With r2SCAN, we obtain for amorphous Ca59Zr20Mg16P5 alloy (remark: a learned potential made the glass; the alloy has partly unmixed) a specific mass of 2.31 g cm⁻³.